DFT results

Task: estimate the rev-vdW-DF2 result for the band of the rock of CH3 bonded to Si (the highest in wavenumber of 3 such; 3 modes per cell) at the reacting site after the step Si-H* + SiMe3Cl → Si-SiMe3* + HCl on hydrogen-terminated silicon (100)-(2×1) with one hydrogen atom at each end of every dimer (computational cell 1.2 nm² in area) (remark: the product may have lower forms).
Answer: intensity-weighted average harmonic wavenumber 833 cm-1